Calculated properties

compound  space group  case  theory  remark  result
BiTaTi$_2$  -  thin film exposing the (110) face, about 12 Å thick, with Sb for the outermost Bi  r²SCAN  -  vacuum work function 4.26 eV
zinc blende cadmium selenide  F$\bar{4}$3m  germanium dopant on a cadmium site (GeCd), 1 in 16  SevenNet-l3i5 (machine-learned potential)  -  substitution energy 1.15 eV
CdF$_6$Os  R$\bar{3}$  neutral fluorine-site vacancy (VF), 32-atom cell  HSE  -  density of electronic states g(E) within roughly 0.4 eV on either side of the Fermi level 0.000 states/eV per atom; net spin magnetic moment per cell 9 μ_B
Bi$_5$S$_3$SbTe$_6$  -  neutral sulfur-site vacancy (VS) (site 1 of 3) in a sheet, 30-atom cell  HSE03  doubtful: the cells may differ in a second way, such as a distortion that only some of them made, so their differences needn't come from the stated change  theoretical largest E$_g$ near the Fermi energy 0.987 eV; theoretical HOMO-LUMO gap 0.987 eV
As$_2$TiZr  P6$_3$mc  -  r²SCAN  -  E$_{form}$ -1.20 eV/atom
LiCrGe2O6  C2/c  -  GGA-PBEsol  -  magnetic moment per atom 0.30 μB per atom
AsNi$_2$  Fm$\bar{3}$m  -  BLYP  -  density of electronic states g(E) within roughly 0.2 eV on either side of the Fermi level 0.856 states/eV per atom; Fermi-surface average of v$_F$ 4.415 10⁵ m/s
CaIrLa$_2$  R3m  zirconium dopant on a lanthanum site (ZrLa) (site 1 of 2), 1 in 14  GGA-PBEsol  -  a-axis length 4.141 Å; lattice parameter c 28.19 Å; avg. dopant–NN distance (3 neighbors) 2.613 Å; atomic volume change ΔΩ/Ω$_0$ -1.950 %
AlAs$_4$B$_3$  R3m  (11$\bar{2}$0) surface, 7.0 Å film  HSE  doubtful: this k-mesh is coarse for a metal  E$_{vac}$ − E$_{CBM}$ 4.35 eV
Rb2LiRhBr6  P-3m1  -  SevenNet-l3i5+D3(BJ) (machine-learned potential)  without LO-TO splitting  highest phonon wavenumber at q = 0 (without LO–TO splitting) 308 cm^-1
Cu$_6$Ga$_6$Zr  C2/m  neutral copper on the gallium site (CuGa) (site 3 of 3), 26-atom cell, from the pure elements  r2SCAN+SOC  doubtful: it includes the strain energy of another functional's geometry  formation enthalpy 0.44 eV
BiIn$_2$NiPd  P3m1  -  r2SCAN+rVV10  -  theoretical bandgap 0.00 eV